Calculated properties

* the reaction (CH3)3CNH2* → CH3C(CH2)(CH3)NH2* + H* on Ru(0001) precovered with 11.8 F per nm², 1.02 nm² cell: RPBE//rev-vdW-DF2 (remark: the barrier may be too high, as the path starts above the reactants' lowest state) E_a from the adsorbed reactant 2.12 eV, change in apparent activation energy relative to the clean surface, both measured from the gas phase 1.04 eV
* dissociation of adsorbed CH3CH2I into adsorbed CH2CH2I and H on PF3-precovered Rh(111) (3.0 PF3 per nm²), supercell area of 1.01 nm²: optB88-vdW//rev-vdW-DF2 (remark: the same calculation in rev-vdW-DF2 missed its lab check on clean surfaces' barriers; further bonds break past the saddle) E_a from the adsorbed reactant 1.02 eV, change in apparent activation energy relative to the clean surface, both measured from the gas phase 0.67 eV